compound & symmetry & system & method & remark & m_e* [m_0] \\
\hline
zirconium oxide sulfide (ZrOS) & I-4m2 & - & r2SCAN+rVV10 & - & 0.22 \\
Cd1 Mg1 O6 Zn4 & P3m1 & [1-100] axis strained uniaxially by +0.5% & GGA-PBEsol & doubtful: the gap is so narrow that the bands may be inverted & 0.14 \\
Cd2 Mg1 O3 & P3m1 & - & revTPSS & doubtful: the gap is so narrow that the bands may be inverted & 0.08 \\
Cu2 In1 O4 Sc1 & C2/m & (001) in-plane biaxial strain of -1% & LDA & - & 0.51 \\
Cd7S5Se2 & R3m & - & r²SCAN & - & 0.13 \\
In1 N6 Sc5 & Cmmm & - & AM05 & doubtful: the gap is so narrow that the bands may be inverted & 0.25 \\
BaSrMn2O6 & P-6m2 & - & GGA-PBE & not the ground state; doubtful: the gap is so narrow that the bands may be inverted & 0.83 \\
Os1 Sb1 Se1 & P2_1/c & biaxially strained by +2.4% in the (001) plane, cell otherwise fixed & PW91 & doubtful & 0.62 \\
O8 Si3 Zr1 & C2/m & - & LDA & - & 1.19 \\
Ga4 S3 Se1 & P3m1 & biaxially strained by +1.5% in the (0001) plane, cell otherwise fixed & PBE+D3(BJ) & - & 0.17 \\
O6 Pb1 Sn1 Sr1 Ti1 & R3m & [0001] axis strained uniaxially by -0.75% & GGA-PBE & - & 0.79 \\
Cd3 Se4 Zn1 & P3m1 & +3% shear deformation between [11-20] and [1-100] & GGA-PBE & - & 0.06 \\
K1 O6 Sc1 Ti2 & P4/mmm & - & GGA-PBE & doubtful & 0.60 \\
Cd1 S2 Zn1 & R3m & [0001] axis strained uniaxially by -0.8% & r²SCAN & - & 0.17 \\
Hf1 O6 Si1 Sn1 & P222_1 & P2221 ordered phase, 100% dissimilar pairs & GGA-PBE & - & 0.75 \\
Al2 In1 O6 Sc1 & R3 & - & GGA-PBEsol & - & 0.41 \\